rSCAN run on HfN2Zr (P-3m1) finished: average DOS within approximately ±0.4 eV of the Fermi level = 0.309 states/eV per atom
PBE+D3(BJ) run on SSe3SnZr (Cm), sheet, 1-layer-thick film finished: average nearest-neighbor distance = 2.621 Å, distance between the outermost atomic planes = 3.289 Å, a-axis length = 3.700 Å, lattice parameter b = 6.642 Å
GGA-PBE run on GeSiTa(0001) surface (P3212), t_film = 4.4 Å finished: average DOS within approximately ±0.2 eV of the Fermi level = 0.518 states/eV per atom
r2SCAN+D3(BJ)-ATM run on rocksalt CaTe, neutral interstitial Cu (Cu_i), calculated in a cell of 32 atoms (remark: doubtful: the moment doesn't fit the electron count, so bands are partly filled on this k-mesh) finished: total magnetic moment per cell = 0.511 μB, maximum site-projected spin moment = 0.017 μB
GGA-PBE run on C2NbTa(11-20) surface (P-6m2), t_film = 7.8 Å finished: electron work function = 4.17 eV
GFN1-xTB (tight binding) run on CSi (Ama2) (remark: doubtful: it relaxed to a cell whose proportions differ from the given one's by over 8%) finished: average DOS within approximately ±0.4 eV of the Fermi level = 0.335 states/eV per atom
MACE-MPA-0 (machine-learned potential) run on Ge3N4O2Ti (P1) finished: average volume per atom = 14.7 Å³ per atom
PBE+D3 run on rutile GeO2 (P42/mnm), (100) surface, 8.9 Å film finished: EA = 6.26 eV
r²SCAN run on CoMnP(010) surface (Pnma), t_film = 5.1 Å (remark: doubtful) finished: electron work function = 4.48 eV
GGA-PBE run on HfO8Si2Sn (P1) finished: avg. distance from Sn to its 4 NNs = 1.959 Å
r²SCAN run on Ge3N8Si3 (Pm), C on the N site (CN) (site 7 of 8), substitution level 1/16 finished: a-axis length = 7.869 Å, lattice parameter b = 3.012 Å, length of lattice vector c = 7.840 Å, ⟨d⟩ from the doped site to its 3 NNs = 1.846 Å, relative variation of the volume per atom = 1.382 %
GFN1-xTB (tight binding) run on C4HfSi3 (P3m1) finished: average volume per atom = 12.5 Å³ per atom
r²SCAN run on Ga2NiS4, sheet finished: maximum site-projected spin moment = 1.391 μB
GGA-PBE run on MgSeTe2Zn2(010) surface (Imm2), t_film = 4.3 Å finished: EA = 3.59 eV
r²SCAN run on PbSn3Te4 (Pm-3m) finished: a-axis length = 6.413 Å
PET-OMat-S (machine-learned potential) run on Bi2Sb2SeTe5, Cd substituting for Sb (next to 1 Se and 5 Te) in a sheet, 1 in 4 finished: substitution energy = -0.06 eV
r2SCAN+rVV10 run on MoSTe3W (P3m1), neutral vacant Mo site (VMo), calculated in a cell of 24 atoms finished: average nearest-neighbor outward relaxation at the defect site = -0.006 Å, maximum host-atom displacement Δr_max = 0.174 Å
HSE06@PBE run on wurtzite GaN(10-10) surface, t_film = 8.3 Å finished: calculated VBM–CBM gap = 2.86 eV; vs expt.: bulk GaN (hexagonal, P63mc): band gap 3.4 eV
PET-OMAD-S (machine-learned potential) run on pyrite-type CuS2, Se on the S site (SeS), substitution level 1/16 finished: substitution energy = 0.23 eV
GGA-PBEsol run on C5Si3W2 (R3m), B on the Si site (BSi) (site 2 of 3), substitution level 1/12 finished: average DOS within approximately ±0.4 eV of the Fermi level = 0.262 states/eV per atom
PET-OMat-S (machine-learned potential) run on CaGaN (P4/nmm), Mg on the Ca site (MgCa), substitution level 1/8 finished: substitution energy = 1.19 eV
r²SCAN run on CrN3Sr3(0001) surface (P63/m), t_film = 7.8 Å (remark: doubtful: a reported test of magnetic order or of stability may not show what is said of it) finished: γ_surf = 0.76 J/m²
r2SCAN+rVV10 run on Pb4Se5Sn(100) surface (I4/mmm), t_film = 8.6 Å finished: E_vac − E_VBM = 4.59 eV
GGA-PBEsol run on low-temperature AsLi3O4 finished: average volume per atom = 10.5 Å³ per atom